Simulation summary

With DFT-PBEsol, we obtain for ZnCd4In2S8 (space group I-4m2) a C33 of 64.06 GPa, a C44 of 28.34 GPa, a highest zone-center phonon frequency of the computed cell of 321.5 cm^-1, an energy of mixing ΔE_mix (reference states: Zn5In2S8 and Cd5In2S8, both in space group I-4m2) of 3.654 meV per atom, a Poisson's ratio (Voigt–Reuss–Hill average) of 0.326 and an aggregate compressional wave velocity VP of 3.961 km s⁻¹. With DFT-HSE06, we obtain for ZrCdGa2 (space group P4/mmm) a C33 of 190.0 GPa, a C44 of 47.31 GPa, a Poisson's ratio (Voigt–Reuss–Hill average) of 0.265, an aggregate compressional wave velocity VP of 4.736 km s⁻¹, a polycrystalline shear wave velocity of 2.679 km s⁻¹ and a θD from elastic constants of 336.6 K. Calculations on HfIr2Si2 (space group I4/mmm) with DFT-PBEsol yield a C33 of 413.5 GPa, a C44 of 77.66 GPa, a Poisson's ratio (Voigt–Reuss–Hill average) of 0.305, an aggregate compressional wave velocity VP of 5.239 km s⁻¹, a polycrystalline shear wave velocity of 2.774 km s⁻¹ and a θD from elastic constants of 372.8 K. With DFT-PBEsol, we obtain for LaZrPd2Sb2 (space group P-3m1) a C33 of 120.3 GPa, a C44 of 39.86 GPa, a Poisson's ratio (Voigt–Reuss–Hill average) of 0.329, an aggregate compressional wave velocity VP of 4.245 km s⁻¹, a polycrystalline shear wave velocity of 2.141 km s⁻¹ and a θD from elastic constants of 255.6 K. With DFT-PBEsol, we obtain for TiMoIr3Co3 (space group P-4m2) a C33 of 463.3 GPa, a C44 of 197.1 GPa, a Poisson's ratio (Voigt–Reuss–Hill average) of 0.260, an aggregate compressional wave velocity VP of 6.000 km s⁻¹, a polycrystalline shear wave velocity of 3.419 km s⁻¹ and a θD from elastic constants of 484.5 K. With DFT-PBEsol, we obtain for Ta3Te4 (space group P6_3/m) a C33 of 151.2 GPa, a C44 of 65.10 GPa, a Poisson's ratio (Voigt–Reuss–Hill average) of 0.232, an aggregate compressional wave velocity VP of 3.691 km s⁻¹, a polycrystalline shear wave velocity of 2.182 km s⁻¹ and a θD from elastic constants of 245.8 K. With DFT-r2SCAN, we obtain for SnGePb (space group P3m1) a C33 of 80.57 GPa, a C44 of 17.32 GPa, a Poisson's ratio (Voigt–Reuss–Hill average) of 0.311, an aggregate compressional wave velocity VP of 3.124 km s⁻¹, a polycrystalline shear wave velocity of 1.636 km s⁻¹ and a θD from elastic constants of 170.1 K. Calculations on RbLiMoO4 (space group I-4) with AM05 yield a C33 of 23.34 GPa, a C44 of 7.73 GPa, a Poisson's ratio (Voigt–Reuss–Hill average) of 0.277, an aggregate compressional wave velocity VP of 3.307 km s⁻¹, a polycrystalline shear wave velocity of 1.838 km s⁻¹ and a θD from elastic constants of 229.0 K. Calculations on SnB2TiSe6 (space group R-3) with DFT-PBEsol yield a C33 of 46.30 GPa, a C44 of 21.06 GPa, a Poisson's ratio (Voigt–Reuss–Hill average) of 0.305, an aggregate compressional wave velocity VP of 4.029 km s⁻¹, a polycrystalline shear wave velocity of 2.133 km s⁻¹ and a θD from elastic constants of 250.8 K. With GFN1-xTB (tight binding), we obtain for Ge3C (space group R-3m) a C33 of 194.4 GPa, a C44 of 37.41 GPa, a Poisson's ratio (Voigt–Reuss–Hill average) of 0.354, a HV (empirical estimate) of 4.728 GPa, an aggregate compressional wave velocity VP of 5.191 km s⁻¹ and a polycrystalline shear wave velocity of 2.469 km s⁻¹. With HISS, we obtain for RbLiTeBr6 (space group P312) a C33 of 12.52 GPa, a C44 of 4.93 GPa, a Poisson's ratio (Voigt–Reuss–Hill average) of 0.305, an aggregate compressional wave velocity VP of 2.227 km s⁻¹, a polycrystalline shear wave velocity of 1.179 km s⁻¹ and a θD from elastic constants of 118.0 K. With GFN1-xTB (tight binding), we obtain for Ag2TeI4 (space group I4/m) a C33 of 29.78 GPa, a C44 of 4.68 GPa, a Poisson's ratio (Voigt–Reuss–Hill average) of 0.242, an aggregate compressional wave velocity VP of 1.818 km s⁻¹, a polycrystalline shear wave velocity of 1.061 km s⁻¹ and a θD from elastic constants of 106.8 K. Calculations on MgZrSb (space group P4/nmm) with DFT-PBEsol yield a C33 of 162.9 GPa, a C44 of 34.19 GPa, an orientationally averaged unscreened plasma frequency of 2.973 eV, a bare in-plane plasma frequency ωp,ab of 3.610 eV, a Drude plasma energy ħω_p along the c axis of 0.675 eV and a ρ0λ averaged over transport directions of 32.78 10⁻¹⁶ Ω m². Calculations on Sc2As (space group P4/nmm) with DFT-PBEsol yield a C33 of 218.2 GPa, a C44 of 58.74 GPa, an orientationally averaged unscreened plasma frequency of 3.081 eV, a bare in-plane plasma frequency ωp,ab of 3.651 eV, a Drude plasma energy ħω_p along the c axis of 1.349 eV and a ρ0λ averaged over transport directions of 16.46 10⁻¹⁶ Ω m². With DFT-PBEsol, we obtain for Mo2NbSi2 (space group P4/mbm) a C33 of 347.9 GPa, a C44 of 129.7 GPa, a Poisson's ratio (Voigt–Reuss–Hill average) of 0.319, an aggregate compressional wave velocity VP of 6.712 km s⁻¹, a polycrystalline shear wave velocity of 3.459 km s⁻¹ and a θD from elastic constants of 472.0 K. With DFT-PBEsol, we obtain for Ta2TiSi3C6 (space group P3m1) a C33 of 361.3 GPa, a C44 of 46.45 GPa, a Poisson's ratio (Voigt–Reuss–Hill average) of 0.321, an aggregate compressional wave velocity VP of 6.939 km s⁻¹, a polycrystalline shear wave velocity of 3.563 km s⁻¹ and a θD from elastic constants of 519.8 K. With DFT-PBEsol, we obtain for V4In3 (space group P6/mmm) (remark: not the ground state; doubtful) a C33 of 244.8 GPa, a C44 of 76.99 GPa, a Poisson's ratio (Voigt–Reuss–Hill average) of 0.324, an aggregate compressional wave velocity VP of 4.877 km s⁻¹, a polycrystalline shear wave velocity of 2.489 km s⁻¹ and a θD from elastic constants of 322.9 K. Calculations on Ca2AsCl (space group P4/mmm) with vdW-DF2 yield a C33 of 123.9 GPa, a C44 of 23.65 GPa, a Poisson's ratio (Voigt–Reuss–Hill average) of 0.215, an aggregate compressional wave velocity VP of 5.223 km s⁻¹, a polycrystalline shear wave velocity of 3.147 km s⁻¹ and a θD from elastic constants of 343.8 K. Calculations on Rh2Cu3 (space group R-3m) with DFT-PBEsol yield a C33 of 347.6 GPa, a C44 of 76.35 GPa, a Poisson's ratio (Voigt–Reuss–Hill average) of 0.306, an aggregate compressional wave velocity VP of 5.620 km s⁻¹, a polycrystalline shear wave velocity of 2.972 km s⁻¹ and a θD from elastic constants of 427.3 K. Calculations on Tl2MnCl5Br (space group I4mm) with DFT-PBEsol yield a C33 of 28.55 GPa, a C44 of 11.25 GPa, a largest on-site spin moment of 2.746 μB, a Poisson's ratio (Voigt–Reuss–Hill average) of 0.305, an aggregate compressional wave velocity VP of 2.461 km s⁻¹ and a polycrystalline shear wave velocity of 1.304 km s⁻¹. Calculations on Sr4IrAu (space group P4/mmm) with DFT-PBEsol yield a C33 of 76.41 GPa, a C44 of 6.94 GPa, a Poisson's ratio (Voigt–Reuss–Hill average) of 0.327, an aggregate compressional wave velocity VP of 2.944 km s⁻¹, a polycrystalline shear wave velocity of 1.492 km s⁻¹ and a θD from elastic constants of 155.8 K. Calculations on Ta2CoAl3 (space group R-3m) with DFT-PBEsol yield a C33 of 352.6 GPa, a C44 of 122.8 GPa, an orientationally averaged unscreened plasma frequency of 3.565 eV, a bare in-plane plasma frequency ωp,ab of 3.510 eV, a ρ0λ averaged over transport directions of 12.80 10⁻¹⁶ Ω m² and a basal-plane ρλ of 13.38 10⁻¹⁶ Ω m². Calculations on CsRbH2Br4 (space group I422) with WC yield a C33 of 15.90 GPa, a C44 of 5.14 GPa, a Poisson's ratio (Voigt–Reuss–Hill average) of 0.286, an aggregate compressional wave velocity VP of 2.323 km s⁻¹, a polycrystalline shear wave velocity of 1.271 km s⁻¹ and a θD from elastic constants of 132.4 K. With DFT-HSE06, we obtain for ZrNbGe2Sb2 (space group P4mm) a C33 of 262.1 GPa, a C44 of 91.95 GPa, a Poisson's ratio (Voigt–Reuss–Hill average) of 0.199, an aggregate compressional wave velocity VP of 5.553 km s⁻¹, a polycrystalline shear wave velocity of 3.403 km s⁻¹ and a θD from elastic constants of 413.4 K. Calculations on WNi4 (space group R-3m) with DFT-PBEsol yield a C33 of 417.4 GPa, a C44 of 88.57 GPa, a largest on-site spin moment of 0.571 μB, a Poisson's ratio (Voigt–Reuss–Hill average) of 0.412, an aggregate compressional wave velocity VP of 4.941 km s⁻¹ and a polycrystalline shear wave velocity of 1.912 km s⁻¹. Calculations on CuAlSn2O6 (space group R3) with DFT-PBEsol yield a C33 of 235.0 GPa, a C44 of 62.01 GPa, a Poisson's ratio (Voigt–Reuss–Hill average) of 0.311, an aggregate compressional wave velocity VP of 6.438 km s⁻¹, a polycrystalline shear wave velocity of 3.370 km s⁻¹ and a θD from elastic constants of 506.0 K. With DFT-PBEsol, we obtain for Li4NI (space group R-3m) a C33 of 68.71 GPa, a C44 of 24.76 GPa, a Poisson's ratio (Voigt–Reuss–Hill average) of 0.239, an aggregate compressional wave velocity VP of 4.710 km s⁻¹, a polycrystalline shear wave velocity of 2.758 km s⁻¹ and a θD from elastic constants of 367.1 K. Calculations on RbHgInF6 (space group P312) with HISS+SOC yield a C33 of 22.25 GPa, a C44 of 10.37 GPa, a Poisson's ratio (Voigt–Reuss–Hill average) of 0.334, an aggregate compressional wave velocity VP of 2.904 km s⁻¹, a polycrystalline shear wave velocity of 1.451 km s⁻¹ and a θD from elastic constants of 179.0 K. With DFT-HSE06, we obtain for Hf2TaC3 (space group P-3m1) a C33 of 564.7 GPa, a C44 of 235.9 GPa, a Poisson's ratio (Voigt–Reuss–Hill average) of 0.184, an aggregate compressional wave velocity VP of 6.615 km s⁻¹, a polycrystalline shear wave velocity of 4.115 km s⁻¹ and a θD from elastic constants of 590.9 K. Calculations on BaCaIr2N2 (space group P-4m2) with DFT-PBEsol yield a C33 of 119.8 GPa, a C44 of 33.31 GPa, an orientationally averaged unscreened plasma frequency of 5.239 eV, a bare in-plane plasma frequency ωp,ab of 6.321 eV, a ρ0λ averaged over transport directions of 14.45 10⁻¹⁶ Ω m² and a basal-plane ρλ of 10.18 10⁻¹⁶ Ω m². With DFT-PBEsol, we obtain for YNbO4 (space group I41/amd) a C33 of 269.1 GPa, a C44 of 30.59 GPa, a highest zone-center phonon frequency of the computed cell of 898.4 cm^-1, a Poisson's ratio (Voigt–Reuss–Hill average) of 0.358, an aggregate compressional wave velocity VP of 6.370 km s⁻¹ and a polycrystalline shear wave velocity of 2.999 km s⁻¹. With DFT-PBEsol, we obtain for YAgGa (space group P-6m2) a C33 of 106.8 GPa, a C44 of 40.80 GPa, a highest zone-center phonon frequency of the computed cell of 195.7 cm^-1, an orientationally averaged unscreened plasma frequency of 3.615 eV, a bare in-plane plasma frequency ωp,ab of 3.384 eV and a Drude plasma energy ħω_p along the c axis of 4.037 eV.